| formula | symmetry | system | method | remark | f_res,min from the phonon scattering phase shifts, sharp or broad resonance [THz] |
|---|---|---|---|---|---|
| beta-Si3N4 | P63/m | Ca on Si's site, charge -2 | r²SCAN + T-matrix | not checked against measurements; the defect's scattering is probably a little low; a charged defect's resonance can depend on the cell's size; this method makes the pure crystal's conductivity far too high | 3.1 |
| diamond cubic Si | - | ruthenium at a substitutional site, uncharged | HSE06 (partly with r²SCAN force constants) + T-matrix | not checked against measurements; from a small supercell, whose images affect the defect strongly | 2.8 |
| alpha-Al2O3 | - | substitutional erbium on the aluminum site, uncharged | PBEsol (partly with r²SCAN force constants) + T-matrix | not checked against measurements | 2.9 |
| BN | F-43m, no. 216 | substitutional yttrium on the boron site, uncharged | PBEsol (partly with r²SCAN force constants) + T-matrix | not checked against measurements; from a small supercell, whose images affect the defect strongly | 4.5 |
| zinc-blende AlP | F-43m | interstitial Cu, charge +1 | PBEsol (partly with r²SCAN force constants) + T-matrix | not checked against measurements; the defect's scattering is probably a little low; a charged defect's resonance can depend on the cell's size | 2.4 |
| wurtzite AlN | - | molybdenum interstitial, uncharged | r²SCAN + T-matrix | not checked against measurements | 6.7 |
| zinc-blende GaSb | - | substitutional boron on the gallium site, uncharged | r²SCAN + T-matrix | not checked against measurements | 2.8 |
| cubic AsB | F-43m, no. 216 | substitutional iron on the boron site, zero net charge, N↑ − N↓ = 1 | r²SCAN + T-matrix | not checked against measurements; leaves out scattering by the defect's spin or reorientation; rough, as its spin state depends on the k-points | 1.8 |
| alpha-Ga2O3 | - | substitutional sulfur on the oxygen site, uncharged | r²SCAN + T-matrix | not checked against measurements | 3.2 |
| C | Fd-3m | Be on C's site, charge +1, 3 unpaired electrons | HSE06 (partly with r²SCAN force constants) + T-matrix | not checked against measurements; leaves out scattering by the defect's spin or reorientation; from a small supercell, whose images affect the defect strongly | 15 |
| zinc-blende InP | F-43m | Ru on In's site, charge +1 | PBEsol (partly with r²SCAN force constants) + T-matrix | not checked against measurements; the defect's scattering is probably a little low; a charged defect's resonance can depend on the cell's size; from a small supercell, whose images affect the defect strongly | 2.2 |
| zinc-blende BP | - | substitutional molybdenum on the boron site, q = -1 | r²SCAN + T-matrix | not checked against measurements | 4.1 |
| wurtzite GaN | P63mc | Hg on Ga's site, charge -1 | r²SCAN + T-matrix | not checked against measurements; the defect's scattering is probably a little low; a charged defect's resonance can depend on the cell's size | 2.0 |
| zinc-blende GeSi | F-43m | Cu on Ge's site, ordered model, charge -1 | r²SCAN + T-matrix | not checked against measurements; rough, as its electronic state depends on the k-points; the real, disordered material conducts heat much less well; sensitive to a small gap between the defect's levels | 1.8 |
| AlSb | F-43m | Si on Al's site, charge -1, Si relaxed off the site, like an interstitial beside a vacancy | r²SCAN + T-matrix | not checked against measurements; the defect's scattering is probably a little low; a charged defect's resonance can depend on the cell's size | 1.2 |
| ZB AsGa | - | substitutional bismuth on the arsenic site, uncharged | PBEsol (partly with r²SCAN force constants) + T-matrix | not checked against measurements | 1.5 |
| wurtzite OZn | P6_3mc, no. 186 | substitutional cerium on the zinc site, q = +2 | r²SCAN + T-matrix | not checked against measurements; the defect's scattering is probably a little low; a charged defect's resonance can depend on the cell's size | 1.5 |
| 4H-SiC | P63mc | Pt on Si's site, 4H polytype, hexagonal (h) Si site, charge -1, 3 unpaired electrons | PBEsol (partly with r²SCAN force constants) + T-matrix | not checked against measurements; the defect's scattering is probably a little low; a charged defect's resonance can depend on the cell's size; leaves out scattering by the defect's spin or reorientation; from a small supercell, whose images affect the defect strongly | 2.8 |
| monoclinic HfO2 | P2_1/c, no. 14 | substitutional arsenic on the oxygen site, threefold-coordinated O site, charge state +5, As relaxed off-site into an interstitial–vacancy-like configuration | r²SCAN + T-matrix | not checked against measurements; the defect's scattering is probably a little low; a charged defect's resonance can depend on the cell's size; the host's anharmonic force constants fit less well than usual | 1.8 |
| zinc-blende GaP | F-43m, no. 216 | boron interstitial, q = +1 | PBEsol (partly with r²SCAN force constants) + T-matrix | not checked against measurements; the defect's scattering is probably a little low; a charged defect's resonance can depend on the cell's size; from a small supercell, whose images affect the defect strongly | 1.4 |